## LiLa<sub>2</sub>RuO<sub>6</sub> (#12)
SevenNet-l3i5 (machine-learned potential) results
Hill shear modulus: 40.52 GPa
VRH-averaged elastic modulus E: 106.0 GPa
VRH Poisson's ratio: 0.308
longitudinal sound speed in the polycrystalline material: 4.793 km s⁻¹
polycrystalline transverse sound velocity: 2.524 km s⁻¹
Debye temperature from elastic constants: 361.3 K